Within HSE, palladium in an interstitial position ($\mathrm{Pd_{i}}$) in GeSi$_{3}$ (space group #115) (alloy with ordered site occupancies) is found to have a shortest Pd–Si separation, defect charge 0 of 2.42 Å.